Calculated properties

We ran SevenNet-0 (machine-learned potential) on tetragonal BaAu₂GaGe (I-4m2, tetragonal) and found that its lowest zone-center optical phonon frequency (negative if imaginary) is 46.24 1/cm.